Simulation summary

tetragonal TiS in I41md; DFT-r2SCAN; C44 102.2 GPa; polycrystalline Poisson's ratio ν (Hill average) 0.207; longitudinal sound speed in the polycrystalline material 8.121 km s⁻¹; speed of sound (shear waves, polycrystal) 4.937 km s⁻¹; Debye temperature from elastic wave velocities 660.8 K
tetragonal MoBO4 in I-4; PET-OMat-S (machine-learned potential) (remark: doubtful: it relaxed to a cell whose proportions differ from the given one's by over 8%); C44 11.84 GPa; polycrystalline Poisson's ratio ν (Hill average) 0.242; longitudinal sound speed in the polycrystalline material 3.294 km s⁻¹; speed of sound (shear waves, polycrystal) 1.922 km s⁻¹; Debye temperature from elastic wave velocities 256.1 K
tetragonal Sn6Si3C in I-4m2; PET-OMat-S (machine-learned potential); C44 31.53 GPa; polycrystalline Poisson's ratio ν (Hill average) 0.329; empirically predicted hardness H_V 3.170 GPa; longitudinal sound speed in the polycrystalline material 4.053 km s⁻¹; speed of sound (shear waves, polycrystal) 2.047 km s⁻¹; Debye temperature from elastic wave velocities 228.3 K
rhombohedral CSe2 in R-3m; HSE06+D3; C44 0.47 GPa